Simulation summary

formula & space group & case & theory & result & experimental value \\
\hline
TlHg2ScF6 & Pmmm, orthorhombic & - & r²SCAN+rVV10 & formation energy from the elements -2.62 eV atom⁻¹ & - \\
AgScP2S6 & P-31c, trigonal & - & HSE06 & theoretical minimum direct energy gap 2.98 eV & - \\
BeMnF4 & Pnma, orthorhombic & - & r²SCAN+U & cell volume per atom 12.2 Å³/atom & - \\
CoCl2 & Fd-3m, cubic & - & r²SCAN+rVV10 & formation energy from the elements -1.06 eV atom⁻¹ & CoCl2 (hexagonal, R-3m): formation enthalpy -312.5 kJ/mol (298 K) \\
NaReSiN4 & I-4 & - & PBE & cell volume per atom 16.2 Å³/atom & - \\
MnAlF5 & Cmcm & - & r²SCAN+U+rVV10 & theoretical minimum direct energy gap 4.79 eV & - \\
ThNpCN & P4/nmm, tetragonal & - & r2SCAN & formation energy from the elements -0.98 eV atom⁻¹ & - \\
Cs4PdSn4 & I222, orthorhombic & - & r2SCAN & theoretical energy gap 0.79 eV & - \\
TlAsTeO6 & P312 & - & r2SCAN & formation energy from the elements -1.14 eV atom⁻¹ & - \\
LaNi2B2 & C2/c, monoclinic & - & r2SCAN & cell volume per atom 13.1 Å³/atom & - \\
Co2Pd2Be & I4/mmm, tetragonal & - & r2SCAN & max. atomic moment 1.85 Bohr magnetons; μ_0M_s 0.00 T; spin polarization ratio at the Fermi energy (absolute value) 0.0 %; lowest energy among non-FM spin configurations, referenced to FM -7 meV per magnetic atom & - \\
Cs5AuSe2 & Imm2 & - & HSE06 & theoretical energy gap 2.47 eV & - \\
SrCaTc2O6 & Pmc21, orthorhombic & transition: Néel & r²SCAN fit to orders, Monte Carlo & Néel point from a spin-model fit to magnetic orders 741 K & - \\
MgPtO3 & R-3 & - & r²SCAN+rVV10 & cell volume per atom 10.7 Å³/atom & - \\
Zn2SeS & P-4m2, tetragonal & - & HSE06 & theoretical minimum direct energy gap 2.81 eV & - \\
bronze-phase TiO2 & - & - & HSE06 & magnetization M 0.00 μB per atom & - \\
BaUAu4Si4 & P4/mmm & - & PBE & magnetization M 0.00 μB per atom & - \\
Na2ZnCo2O5 & C2/m, monoclinic & - & r2SCAN & theoretical energy gap 1.75 eV & - \\
LuCuSe2 & P21/c, monoclinic & - & r²SCAN+rVV10 & cell volume per atom 20.0 Å³/atom & - \\
CoRuO4 & Cmmm & double counting: fixed, kelvin: 600 & PBEsol+DMFT at 600 K with a fixed double counting, paramagnetic & theoretical paramagnetic-phase band gap from dynamical mean-field theory 0.0 eV; mass enhancement m*/m from DFT+DMFT 1.5; γ per formula unit (DMFT) 15.3 mJ/(mol K²); largest long-lived local moment along one axis in paramagnetic DMFT 0.6 Bohr magnetons; largest instantaneous local magnetic moment along one axis from DMFT 1.71 Bohr magnetons & - \\
KAc(SO4)2 & P-42m, tetragonal & - & r2SCAN & magnetization M 0.00 μB per atom & - \\
CoFe2S6 & P21, monoclinic & - & r²SCAN+rVV10 & max. atomic moment 0.99 Bohr magnetons; μ_0M_s 0.09 T; spin polarization ratio at the Fermi energy (absolute value) 100 %; lowest energy among non-FM spin configurations, referenced to FM 17 meV per magnetic atom & - \\
ZrTa8Te & P4/nmm, tetragonal & - & PBE & cell volume per atom 19.9 Å³/atom & - \\
Al3CrO6 & P-1, triclinic & - & r²SCAN+U & max. atomic moment 2.39 Bohr magnetons; μ_0M_s 0.00 T; lowest energy among non-FM spin configurations, referenced to FM -56 meV per magnetic atom & - \\